Computed values

Compound, Symmetry, System, measured, Theory, Remark, Result
MgSc2Pb2, P4/mbm, -, -, r²SCAN, -, density of states N(E) averaged over approximately EF ± 0.2 eV 0.422 states/eV per atom
orthorhombic FeO3Pt, "Cmmm, orthorhombic", -, -, TPSS, -, density of states N(E) averaged over approximately EF ± 0.2 eV 0.391 states/eV per atom; spin polarization near EF -76.61 %; maximum spin magnetic moment on a single atom 3.652 Bohr magnetons
Ti2GaN, P63/mmc, +1.6% uniaxial strain along [1-100], -, r2SCAN+SOC, -, density of states N(E) averaged over approximately EF ± 0.2 eV 0.412 states/eV per atom
C15 HfCo2, Fd-3m, -, C11 = 256 GPa, r²SCAN, -, density of states N(E) averaged over approximately EF ± 0.2 eV 0.490 states/eV per atom; spin polarization near EF -2.49 %; G_VRH 90.87 GPa; aggregate Young's modulus Y (VRH) 234.1 GPa; C11 280.9 GPa; C12 136.0 GPa
rhombohedral NbS2, "R-3m, rhombohedral", "under biaxial strain of +2.4% in the (0001) plane, other dimensions fixed", -, rVV10, -, density of states N(E) averaged over approximately EF ± 0.2 eV 0.740 states/eV per atom; average vF 3.759 10⁵ m/s; strain energy 12.37 meV/atom; mean in-plane stress (negative in compression) 3.807 GPa
orthorhombic AuCuIn4Sr2, "Amm2, orthorhombic", -, -, WC, doubtful, density of states N(E) averaged over approximately EF ± 0.2 eV 0.399 states/eV per atom
orthorhombic Ag2PtSr, "Cmcm, orthorhombic", in the SrMg2Pt lattice, -, v2-sregTM, -, density of states N(E) averaged over approximately EF ± 0.2 eV 0.348 states/eV per atom
Ni3Si, Pm-3m, -, -, MS-PBEl, -, density of states N(E) averaged over approximately EF ± 0.2 eV 0.551 states/eV per atom; average vF 1.621 10⁵ m/s
rhombohedral AsBa2GaPd6, "R-3m, rhombohedral", -, -, DFT-LDA, -, density of states N(E) averaged over approximately EF ± 0.2 eV 0.330 states/eV per atom
tetragonal Te3Ti, "P4/mmm, tetragonal", -1% isotropic strain within the (110) plane, -, r²SCAN, -, density of states N(E) averaged over approximately EF ± 0.2 eV 0.485 states/eV per atom; average vF 7.782 10⁵ m/s; spin polarization near EF 46.76 %; maximum spin magnetic moment on a single atom 1.644 Bohr magnetons; strain energy 2.938 meV/atom; mean in-plane stress (negative in compression) -1.513 GPa
D022 Al3Nb, -, -, -, WC, -, density of states N(E) averaged over approximately EF ± 0.2 eV 0.167 states/eV per atom; average vF 2.959 10⁵ m/s; ΔE (vs. Pm-3m phase) -163.7 meV/atom
monoclinic AlCu6, "C2/m, monoclinic", in the CoCu6 lattice, -, r²SCAN, -, density of states N(E) averaged over approximately EF ± 0.2 eV 0.270 states/eV per atom
Sr2PtCd, R3m, -, -, HSE, -, density of states N(E) averaged over approximately EF ± 0.2 eV 0.518 states/eV per atom
cubic DyPbPt, "F-43m, cubic", -, -, MS-B86bl, not the ground state, density of states N(E) averaged over approximately EF ± 0.2 eV 3.168 states/eV per atom; average vF 1.060 10⁵ m/s; spin polarization near EF -69.34 %; maximum spin magnetic moment on a single atom 4.680 Bohr magnetons
orthorhombic S3SeSi2, "Fmm2, orthorhombic", external pressure of 12 GPa, -, optB86b-vdW, -, density of states N(E) averaged over approximately EF ± 0.2 eV 0.369 states/eV per atom
orthorhombic Cu2GeTe3, "Imm2, orthorhombic", -, -, GGA-PBEsol, -, density of states N(E) averaged over approximately EF ± 0.2 eV 0.176 states/eV per atom
trigonal BCuTi, "P-3m1, trigonal", "under biaxial strain of +3% in the (0001) plane, other dimensions fixed", -, GGA-PBEsol, "doubtful: the average over energy may be far from the value at the Fermi level itself, and can even change the other way", density of states N(E) averaged over approximately EF ± 0.2 eV 0.461 states/eV per atom
TaMnPd6, P-6m2, -, -, HSEsol, -, density of states N(E) averaged over approximately EF ± 0.2 eV 0.237 states/eV per atom; spin polarization near EF -2.87 %; maximum spin magnetic moment on a single atom 4.479 Bohr magnetons
orthorhombic Al2Ti, "Cmmm, orthorhombic", external pressure of 4.5 GPa, -, HSE, -, density of states N(E) averaged over approximately EF ± 0.2 eV 0.285 states/eV per atom
monoclinic Mg5OSn2Sr, "Cm, monoclinic", -, -, DFT-LDA, -, density of states N(E) averaged over approximately EF ± 0.2 eV 0.328 states/eV per atom
tetragonal EuFSbZn, "P4/nmm, tetragonal", applied [001]–[100] shear of +0.75%, -, PBEsol+SOC, -, density of states N(E) averaged over approximately EF ± 0.2 eV 1.267 states/eV per atom; maximum spin magnetic moment on a single atom 6.576 Bohr magnetons; largest absolute orbital contribution to an atom's magnetic moment 0.206 Bohr magnetons
TiRh7, Fm-3m, "+2% biaxial strain in the (110) plane, other dimensions held", -, GGA-PBEsol, "doubtful: the k-mesh, or the interpolation on it, may be too coarse", density of states N(E) averaged over approximately EF ± 0.2 eV 0.930 states/eV per atom
trigonal Cu2ErLaSi2, "P-3m1, trigonal", -, -, HSE, -, density of states N(E) averaged over approximately EF ± 0.2 eV 0.217 states/eV per atom; spin polarization near EF 10.58 %; maximum spin magnetic moment on a single atom 3.025 Bohr magnetons
Nb2TaVGe2, Immm, -, -, HSE, -, density of states N(E) averaged over approximately EF ± 0.2 eV 0.446 states/eV per atom; G_VRH 80.98 GPa; aggregate Young's modulus Y (VRH) 213.6 GPa; ν (Hill average) 0.319; longitudinal sound velocity vl (polycrystalline) 5.607 km s⁻¹; polycrystalline transverse sound velocity 2.892 km s⁻¹
cubic PY, "Fm-3m, cubic", -, -, r²SCAN, -, density of states N(E) averaged over approximately EF ± 0.2 eV 0.075 states/eV per atom
tetragonal Co5Fe2Ni, "I4/mmm, tetragonal", "ε_[001] = -3%, uniaxial", -, BEEF-vdW, -, "density of states N(E) averaged over approximately EF ± 0.2 eV 0.960 states/eV per atom; spin polarization near EF -69.04 %; maximum spin magnetic moment on a single atom 2.669 Bohr magnetons; magnetocrystalline anisotropy energy (MAE, easy axis positive) 0.005 meV/atom; K_MCA (> 0 for an easy axis) 0.075 MJ/m³; orbital moment of the most magnetic element 0.055 Bohr magnetons"
hexagonal CdMoN2, "P63mc, hexagonal", in the ZnMoN2 lattice, -, DFT-LDA, -, density of states N(E) averaged over approximately EF ± 0.2 eV 0.056 states/eV per atom
tetragonal Al2Rh5U, "I4/mmm, tetragonal", -, -, DFT-LDA, -, density of states N(E) averaged over approximately EF ± 0.2 eV 0.737 states/eV per atom
YCuSi, P4/nmm, -, -, TM, -, density of states N(E) averaged over approximately EF ± 0.2 eV 0.379 states/eV per atom
Np, P4/nmm, +2% biaxial strain in the (001) plane, -, revTPSS, -, density of states N(E) averaged over approximately EF ± 0.2 eV 2.403 states/eV per atom; average vF 1.911 10⁵ m/s
cubic LaO2, "Fm-3m, cubic", -, -, GGA-PBEsol, "doubtful: a missing or small moment may come from starting with too little spin, or none", density of states N(E) averaged over approximately EF ± 0.2 eV 1.787 states/eV per atom; average vF 1.739 10⁵ m/s; ΔE (vs. C2/m phase) 300.9 meV/atom
tetragonal Hg2Mg2Sr, "I4/mmm, tetragonal", +1.6% isotropic strain within the (100) plane, -, GGA-PBEsol, "doubtful: the k-mesh, or the interpolation on it, may be too coarse", density of states N(E) averaged over approximately EF ± 0.2 eV 0.552 states/eV per atom; strain energy 0.964 meV/atom; mean in-plane stress (negative in compression) 0.148 GPa